DFT results

Crystal	Case	Method	Remark	Gain of s electrons in the atom's sphere (relative to the same atom without the defect)
amorphous InGaZnO4	In atom (with a share of the trapped electrons; neighbours O at 2.11, 2.11, 2.13 and 2.28 Å; nearest metal In at 3.11 Å; 2.1 Å from the defect) at an O vacancy (charge 0; the missing O was bonded to 2 In, 1 Ga and 1 Zn; nearest metals In at 1.9 Å, Zn at 2.0 Å, Ga at 2.0 Å, In at 2.1 Å and Zn at 3.3 Å)	DFT-r2SCAN	a learned potential made the glass	0.06